single Si_Ti antisite 5.1 Å beneath the mixed Si/Ti-terminated (210) surface of TiSi, axes b < c < a by r2SCAN+rVV10 on rescaled rev-vdW-DF2 geometries (remark: the same calculation in rev-vdW-DF2 missed its lab check on pure metals) -> substitution energy (Si taken from solid Si, Ti returned to solid Ti) 4.31 eV
Sc_W defect 3.1 Å below the W(100) surface by r2SCAN+rVV10 on rescaled rev-vdW-DF2 geometries (remark: the same calculation in rev-vdW-DF2 missed its lab check on pure metals) -> substitution energy (Sc taken from solid Sc, W returned to solid W) 0.27 eV, segregation energy (from the like site 4.6 Å deep, negative if this site is favored) -0.54 eV
Ir in place of one Ni atom 3.3 Å below the Ni/Si-terminated NiSi(010) surface, axes b < a < c by BEEF-vdW on rescaled rev-vdW-DF2 geometries (remark: the same calculation in rev-vdW-DF2 missed its lab check on pure metals) -> substitution energy (Ir taken from solid Ir, Ni returned to ferromagnetic solid Ni) -0.36 eV, segregation energy (from the like site 5.0 Å deep, negative if this site is favored) -0.01 eV
Ta_Ru defect 0.3 Å below the Ru(10-11) surface by BEEF-vdW on rescaled rev-vdW-DF2 geometries (remark: the same calculation in rev-vdW-DF2 missed its lab check on pure metals) -> substitution energy (Ta taken from solid Ta, Ru returned to solid Ru) -0.69 eV, segregation energy (from the like site 4.4 Å deep, negative if this site is favored) 0.11 eV
V-for-Zr substitution in amorphous Ru50Zr50, mean over sites by RPBE on r2SCAN geometries (remark: not checked against measurements; a learned potential made the glass; only 1 site gave a value) -> substitution energy (against bulk V and bulk Zr) 1.12 eV
Be on Ta's site in amorphous Ta4N5, mean over sites by RPBE on r2SCAN geometries (remark: not checked against measurements; a learned potential made the glass) -> substitution energy (against bulk Be and bulk Ta) 0.32 eV
S_Mo defect 5.2 Å below the Mo(111) surface by BEEF-vdW on rescaled rev-vdW-DF2 geometries (remark: the same calculation in rev-vdW-DF2 missed its lab check on pure metals) -> substitution energy (S taken from gaseous H2S minus H2, Mo returned to solid Mo) 1.64 eV
scandium replacing one titanium atom 0.6 Å below the C54 TiSi2(131) surface terminated by silicon and titanium, axes a < b < c by r2SCAN+rVV10 on rescaled rev-vdW-DF2 geometries (remark: the same calculation in rev-vdW-DF2 missed its lab check on pure metals) -> substitution energy (Sc taken from solid Sc, Ti returned to solid Ti) 0.26 eV, segregation energy (from the like site 4.6 Å deep, negative if this site is favored) -0.55 eV
Sn-for-W substitution in amorphous W36Si14N50, mean over sites by RPBE on r2SCAN geometries (remark: not checked against measurements; a learned potential made the glass; the glass settled further at some sites) -> substitution energy (against bulk Sn and bulk W) 1.57 eV
Mn in place of one Cu atom 3.6 Å below the Cu(100) surface by r2SCAN+rVV10 on rescaled rev-vdW-DF2 geometries (remark: the same calculation in rev-vdW-DF2 missed its lab check on pure metals) -> substitution energy (Mn taken from a free Mn atom, Cu returned to solid Cu) -3.35 eV, segregation energy (from the like site 5.4 Å deep, negative if this site is favored) 0.01 eV
Ge-for-Ru substitution in amorphous Ru70Ta30, mean over sites by r2SCAN (remark: not checked against measurements; a learned potential made the glass) -> substitution energy (against bulk Ge and bulk Ru) -0.42 eV
Bi on Ti's site in amorphous Ru50Ti50, mean over sites by PBEsol on r2SCAN geometries (remark: not checked against measurements; a learned potential made the glass; only 1 site gave a value) -> substitution energy (against bulk Bi and bulk Ti) 1.82 eV
hydrogen incorporated at one Al lattice site 2.8 Å beneath the RuAl(100) surface (Al-terminated), H sits at the side of the vacancy, whose formation is included by RPBE on rescaled rev-vdW-DF2 geometries (remark: the same calculation in rev-vdW-DF2 missed its lab check on pure metals) -> substitution energy (H taken from gaseous ½ H2, Al returned to solid Al) 3.75 eV, segregation energy (from the like site 5.8 Å deep, negative if this site is favored) -0.19 eV
Rh_Ta defect 2.2 Å below the Ta(110) surface by RPBE on rescaled rev-vdW-DF2 geometries (remark: the same calculation in rev-vdW-DF2 missed its lab check on pure metals) -> substitution energy (Rh taken from solid Rh, Ta returned to solid Ta) -0.88 eV, segregation energy (from the like site 4.6 Å deep, negative if this site is favored) 0.44 eV
Zn-for-Ta substitution in amorphous Ru37Ta37N26, mean over sites by r2SCAN (remark: not checked against measurements; a learned potential made the glass; only 2 sites gave a value) -> substitution energy (against bulk Zn and bulk Ta) 1.80 eV
single Rh-for-Si substitution 3.5 Å beneath the terminating Ni layer of δ-Ni2Si(100), axes b < a < c by RPBE on rescaled rev-vdW-DF2 geometries (remark: the same calculation in rev-vdW-DF2 missed its lab check on pure metals; the clean slab may be magnetic) -> substitution energy (Rh taken from solid Rh, Si returned to solid Si) 2.37 eV